At the r2SCAN meta-GGA level, a film of Sc0.5Ti0.5O1.27N0.32 on ML WS2 (remark: a learned potential made the glass; this method failed its lab check) shows a dielectric film density of 3.667 g/cc and an insulator's high-frequency relative permittivity ε∞ of 5.221. At the r2SCAN meta-GGA level, amorphous Er0.6Si0.4O1.7 on GaN (remark: a learned potential made the glass) shows a dielectric film density of 6.204 g/cc and an insulator's high-frequency relative permittivity ε∞ of 3.076.